PBEsol gives Pb2Ge3Se5 (No. 166) an E_form of -0.34 eV atom⁻¹.